Computed values

| crystal | space group | method | result |
|---|---|---|---|
| Eu3Y(PO4)4 | Cm | DFT (r2SCAN) | V/N 12.5 Å³/atom |
| NASICON-type RbZr2(PO4)3 | - | DFT (r2SCAN) | average volume of rubidium atoms by Bader partitioning 27.0 Å3; average volume of zirconium atoms by Bader partitioning 10.0 Å3; average volume of phosphorus atoms by Bader partitioning 2.8 Å3; average volume of oxygen atoms by Bader partitioning 17.1 Å3 |
| NiPdAuIn | Pmmm | DFT (r2SCAN) | formation energy from the elements -0.26 eV atom⁻¹ |
| Li3TiF6 | C2/c | r2SCAN+U | electron effective mass mn* (density of states) 36 m0; 300 K effective density of conduction-band states NC 5.5e+21 per cm³; energy separation to the next conduction band of the same spin 0.00 eV; separation between Ec↑ and Ec↓ 0.68 eV; valence-band density-of-states effective mass 26 m0; NV (300 K) 3.4e+21 per cm³ |
| YbPtP | P-6m2 | DFT (r2SCAN) | DOS at EF 1.34 per eV per atom |
| Ba4ZrSe6 | R-3c | r2SCAN+rVV10 | Ba 5p electron count per atom (filled states) 6.0; barycentre of the filled part of the Ba 5p band referenced to the valence band edge Ev -12.37 eV; Zr 4d electron count per atom (filled states) 2.7; Se 4p electron count per atom (filled states) 5.2; barycentre of the filled part of the Se 4p band referenced to the valence band edge Ev -1.58 eV |
| CoFeS2 | Aem2 | r2SCAN+rVV10 | magnetic moment 0.00 μB per atom |
| InVF6 | Fm-3m | r2SCAN+U | In 5s electron count per atom (filled states) 0.4; barycentre of the filled part of the In 5s band referenced to the valence band edge Ev -7.76 eV; In 5p electron count per atom (filled states) 0.5; barycentre of the filled part of the In 5p band referenced to the valence band edge Ev -5.79 eV; V 3d electron count per atom (filled states) 2.9; barycentre of the filled part of the V 3d band referenced to the valence band edge Ev -2.30 eV |
| NbCo4Cu | F-43m | DFT (r2SCAN) | rigidity modulus 60.0 GPa; Young's modulus 163 GPa; Poisson's ratio (μ) 0.36; volumetric mass density 8.93 g/cc; K 190 GPa; AU 0.30 |
| Ag2ZnSnS4 | I-4 | DFT (r2SCAN) | electron effective mass mn* (density of states) 0.16 m0; 300 K effective density of conduction-band states NC 1.7e+18 per cm³; gap to the next-higher conduction band 1.92 eV; effective mass of a hole (m*h) 0.80 m0; valence-band density-of-states effective mass 0.89 m0; NV (300 K) 2.1e+19 per cm³ |
| Li3Mg2TaO6 | C2/m | DFT (r2SCAN) | calculated energy gap 4.87 eV |
| hexagonal Mg2Ni | - | DFT (r2SCAN) | unscreened free-carrier plasma energy ħω_p 4.05 eV; smallest principal Drude plasma energy ħω_p 3.67 eV; plasmonic quality factor −ε1/ε2 at 633 nm 0.08; solar-weighted absorptance of an optically thick sample 33 %; visible light transmission (VLT) through a 10 nm film 21 %; mean imaginary part of the interband dielectric function from 800 to 2500 nm 29 |
| MnHf3Te8 | R-3m | r2SCAN+rVV10 | DOS at EF 0.30 per eV per atom |
| EuFeOsP2 | I-4m2 | DFT (r2SCAN) | bandgap calculated with spin–orbit coupling (SOC) 0.00 eV |
| ScZrCo2 | P4/mmm | DFT (r2SCAN) | ε2^inter(0.5 eV) 26; ε2^inter(0.75 eV) 13; ε2^inter(1 eV) 8.8; ε2^inter(1.25 eV) 9.2; ε2^inter(1.5 eV) 15; ε2^inter(2 eV) 16 |
| Y2SbH3 | C2/m | DFT (r2SCAN) | hole mass along the a-axis 0.20 m0; effective hole mass along the ab-plane normal 0.30 m0; b-axis hole effective mass 0.58 m0 |